DFT results

r²SCAN run on monoclinic VHfAlO6 (#14) finished: volume = 9.8 Å³/atom
HSE run on monoclinic MgSiO3 (#15) finished: calculated least direct gap = 6.20 eV [lab value: MgSiO3 (enstatite, Pbca): band gap = 8.8 eV (300 K, normal-incidence specular reflectance)]